SiO₂(101) (α-cristobalite) with a surface hydroxyl density of 4.9 nm⁻² in the form of single silanols, etch step (*O)2Si(OH)2 + H2O(g) + H2O(g) → (*O)Si(OH)3 + *OH + H2O(g) (H2O breaking the Si-O back bond, with a second H2O as the proton's relay; once the site has reacted with 1 H2O), 1.63 nm² surface cell | r2SCAN+rVV10 (remark: not checked against measurements) | ΔE_co-ads of the two molecules prior to reaction (negative means binding) -1.44 eV | ΔE (separated reactants → separated products) -0.21 eV | lowest reaction energy found among the sites, separated reactants to separated products -0.34 eV | reaction energy from the separated reactants to the adsorbed products, before desorption -0.89 eV | desorption energy (E_des) of the gas-phase product 0.68 eV